Within WC, monoclinic BaBiO3 (C2/m) (-1.5% uniaxial strain along [001]) is found to have a density of states within about 0.2 eV of the Fermi level of 0.097 states/eV per atom, an energy relative to the unstrained cell of 1.853 meV/atom and a uniaxial stress, positive in tension of -2.224 GPa.
Within HSE06, GaHfNiPd (#216) is found to have a density of states within about 0.2 eV of the Fermi level of 0.458 states/eV per atom and a mean Fermi velocity of 5.132 10⁵ m/s.
Within PET-OMAD-S (machine-learned potential), Al6MoTi (#67) (under 8 GPa) is found to have a volume of 14.2 Å³ per atom.
Within TM, CsRbHgTe (P4222) is found to have a volume of 40.7 Å³ per atom.